Calculations on NbGaPb<sub>2</sub>O<sub>6</sub> (space group Amm2) with DFT-r2SCAN yield an energy separation to the next band at the valence band maximum of 1.42 eV, a minimum interband spacing to the next-higher band over near-edge electron states of 0.24 eV, a closest approach in energy of the top valence band to the next lower band around the VBM of 1.24 eV, a magnitude of the exchange splitting of the conduction band edge of 0.00 eV and a magnitude of the exchange splitting of the valence band edge of 0.00 eV.
Calculations on MgZn(OH)4 (space group P-3m1) with r2SCAN+rVV10 yield an energy separation to the next band at the valence band maximum of 0.00 eV, a minimum interband spacing to the next-higher band over near-edge electron states of 1.94 eV, a closest approach in energy of the top valence band to the next lower band around the VBM of 0.00 eV and a mean valence-band hole mass parallel to the layers of 2.17 m_e.